Simulation summary

PET-OMat-S (machine-learned potential) predicts that orthorhombic FeCoNi2 (Pmm2) (+0.8% isotropic strain within the (010) plane) has an energy relative to the unstrained structure of 1.058 meV atom⁻¹ and a mean in-plane stress (negative in compression) of 1.846 GPa.
PBEsol predicts that tetragonal WCu (P4/nmm) has an average DOS within approximately ±0.2 eV of the Fermi level of 0.534 states/eV per atom, a ⟨vF⟩ of 3.972 10⁵ m/s, a Drude ħω_p (rms average over x, y and z) of 4.716 eV, an ωp (basal plane) of 5.119 eV, an intraband plasma energy for polarisation parallel to the c axis of 3.783 eV and a direction-averaged ρλ of 11.93 10⁻¹⁶ Ω m².
PBE gives ScSi2TaO8 (I-4m2) (+0.75% biaxial strain in the (110) plane) a theoretical energy gap of 3.65 eV.
PBEsol predicts that rhombohedral InGaScAlO6 (R3) (uniaxial strain ε = -0.5% along [0001]) has an average electron effective mass of 0.35 m0.